DFT results

SCAN gives Cd3ZnSeTe3 (R3m) a calculated minimum direct energy gap of 0.677 eV.
revPBE+D3(BJ) predicts that ordered In0.5Ga0.5P0.75As0.25 (Pmm2) (remark: doubtful: it includes the strain energy of another functional's geometry) has a formation enthalpy of -0.23 eV per atom.